Simulation summary

- Sc$_3$ZnN$_2$ [P6$_3$/mmc]: r2SCAN net magnetization 0.03 μB/atom
- CdNaAs [P4/nmm]: r2SCAN+rVV10 net magnetization 0.00 μB/atom
- TlTh$_3$C$_2$ [P6$_3$/mmc]: r2SCAN net magnetization 0.00 μB/atom
- OsWTa$_2$ [Fm$\bar{3}$m]: r2SCAN net magnetization 0.00 μB/atom
- L12 CuNi$_3$: r2SCAN net magnetization 0.43 μB/atom
- AgLaO$_2$ [R$\bar{3}$m]: r2SCAN net magnetization 0.00 μB/atom
- Cs2CoSiO4 [Cmc21]: r2SCAN+U net magnetization 0.00 μB/atom
- RhPuB$_4$ [Cmmm]: r2SCAN net magnetization 0.00 μB/atom
- CrB-type NiB: r2SCAN net magnetization 0.00 μB/atom
- Rh$_5$V$_3$ [Amm2]: OFR2 net magnetization 0.00 μB/atom
- Ca3Ag3Al8 [Immm]: r2SCAN net magnetization 0.00 μB/atom
- Mo$_2$MgO$_4$ [Fd$\bar{3}$m]: r2SCAN+U+rVV10 net magnetization 0.00 μB/atom